Simulation summary

SrInBF6 (space group P1), sheet, 1 layer / HSE06 hybrid DFT (remark: doubtful) / electron affinity 3.30 eV
In₅N₃As₂ (112̄0) (space group R3̄m), t_film = 3.5 Å / HSE12s (remark: doubtful: this k-mesh is coarse for a metal) / electron affinity 4.34 eV
RbNaCdO₂ (001) (space group C2/c), t_film = 9.6 Å / r2SCAN+D3(BJ)-ATM / electron affinity 1.91 eV
Ag₂HfCl₆, 2D sheet / HISS / electron affinity 3.63 eV